Calculated properties

| compound | symmetry | system | theory | remark | result |
|---|---|---|---|---|---|
| ZnAu2CuMg2Sc2 | P-4m2 | (100) facet, ScMgCuAu-terminated, with ScMgAuZn beneath | r2SCAN | - | E_vac − E_F 3.72 eV |
| VAg3Se3S | R3m | point defect Va_Ag, in the growth limit that most favours this defect | r²SCAN+rVV10 with HSE06 band edges | - | ΔH_f (E_F = E_VBM + E_g/2) -0.03 eV |
| MnP-type FeAs | - | (101) facet, As-terminated, with Fe2As beneath | r2SCAN | - | E_vac − E_F 4.92 eV |
| tetragonal WSi2 | I4/mmm | dilute Ba impurity | r2SCAN | it replaces Si; with a chemical potential of -0.46 eV for the replaced atom | E_sol relative to the pure solute element 7.69 eV |
| SrCu2GeSe4 | Ama2 | Sb on Ge's site | r²SCAN with HSE06 band edges | - | zero-phonon energy for electron capture at a centre of charge +1 0.96 eV; Franck–Condon shift for electron capture at charge +1 0.26 eV; mean phonon energy E_ph for capture of an electron by the +1 charge state 19 meV; lower bound on the electron–phonon coupling strength (Huang–Rhys S) for electron capture at defect charge +1 13.8; classical barrier for nonradiative electron capture in the +1 charge state 0.47 eV; peak photon energy emitted if electron capture by the +1 charge state is radiative 0.70 eV |
| Fe2YBaO5 | P4/mmm | (103) facet, O-terminated, with Fe, O, YO0.5 (out of YO) and O beneath, from the bulk band edges | HSE06 | - | VBM depth below vacuum 4.56 eV |
| CsSbP2O8 | P-3 | point defect v_O, Wyckoff 2d, x = 1/3, y = 2/3, z = 0.15 | DD-RSH-CAM | further charges may be stable | (2+/+) thermodynamic transition level above the valence band edge 3.43 eV; (2+/+) thermodynamic transition level below the conduction band edge 4.65 eV; (+/0) thermodynamic transition level above the valence band edge 4.07 eV; (+/0) thermodynamic transition level below the conduction band edge 4.01 eV |
| BeMgS2 | I-42d | point defect Be_i | DD-RSH-CAM | further charges may be stable | (2+/0) thermodynamic transition level above the valence band edge 3.81 eV; (2+/0) thermodynamic transition level below the conduction band edge 1.19 eV |